DFT results

* Cu3Au-type Ir3Zr: LDA DOS within ~0.2 eV of EF 0.693 states/eV per atom, Fermi velocity averaged over the Fermi surface 5.225 10⁵ m/s
* BaAg2ZnPb (space group Imm2): r²SCAN+SOC DOS within ~0.2 eV of EF 0.354 states/eV per atom